amorphous SiO2 surface with 4.1 OH groups per nm² after chemisorption of Mo(CO)6 as Mo(CO)5* with elimination of CO, reaction Mo(CO)5* + H2 → Mo(CO)5(H2) (which leaves the surface), at a gas pressure of 10 Pa, in a 1.45 nm² simulation cell; transition-state theory on optB88-vdW//r2SCAN+rVV10 (remark: not checked against measurements; one patch of a glass that a learned potential made; the slab has a lower form); activation energy for reaction out of the adsorbed state from the Arrhenius equation at 250 °C 0.46 eV; log10 of the rate constant from the adsorbed state in s⁻¹ at 250 °C 6.2; lg(k<sub>rev</sub>/s⁻¹), T = 250 °C 11.1; k<sub>B</sub> T² d ln k<sub>des</sub>/dT for the gaseous product at 250 °C 0.85 eV; log10[k<sub>des</sub>(product) (s⁻¹)] at 250 °C 9.8; log10 of the reactive sticking coefficient at 250 °C -6.3
β-Si<sub>3</sub>N<sub>4</sub>(0001) surface with OH and NH densities of 6.0 and 6.0 nm⁻², respectively, reaction O-H* + Ru(EtCp)2 → O-Ru(EtCp)* + EtCpH (Ru(EtCp)2 = bis(ethylcyclopentadienyl)ruthenium), 1.50 nm² supercell, gas pressure 10 Pa; transition-state theory on rev-vdW-DF2//r2SCAN+rVV10 (remark: this method missed its lab check on sticking probabilities; the slab has a lower form); activation energy for reaction out of the adsorbed state from the Arrhenius equation at 250 °C 1.59 eV; log10 of the rate constant from the adsorbed state in s⁻¹ at 250 °C -2.6; lg(k<sub>rev</sub>/s⁻¹), T = 250 °C 12.2; log10 of the reactive sticking coefficient at 250 °C -17.6
clean ruthenium (0001) surface, reaction HfCp(NMe2)3 → C11H22HfN3* + H* (by C-H scission; HfCp(NMe2)3 = (cyclopentadienyl)tris(dimethylamido)hafnium) at a full inhibitor layer of N,N-dimethylaniline (bound by PhNMe2 → C8H10N* + ½ H2; 1.9 per nm²), 1.57 nm² supercell, gas pressure 10 Pa; transition-state theory on r2SCAN+rVV10 (remark: not checked against measurements; with estimated vibrations); activation energy for reaction out of the adsorbed state from the Arrhenius equation at 250 °C 1.24 eV; log10 of the attempt frequency for reaction from the adsorbed state in s⁻¹ at 250 °C 8.4; log10 of the rate constant from the adsorbed state in s⁻¹ at 250 °C -3.6; log10 of the reactive sticking coefficient at 250 °C -15.4